Ag4AsSe4I [I-4], temperature: 600 | self-consistent phonons (a learned potential corrected by r2SCAN, on DFT's structure as the potential relaxed it when warm) | dynamical stabilization temperature (SCPH, r2SCAN-corrected potential): 0.0 K | σ^A (600 K, SCPH, r2SCAN-corrected MLIP, no zero-point motion): 0.50